Formula, Symmetry, Case, Method, Remark, Vertical emission energy if radiative (hole capture at charge -1) [eV]
monoclinic hafnium oxide, "P21/c, No. 14", "Si substituting for Hf (Si_Hf), spin state with total moment 0 μB for defect charge 0 and 1 μB for defect charge -1, metastable form of the defect at charge 0", HSE06, the host also self-traps holes; such energies were too low in their lab check, 2.59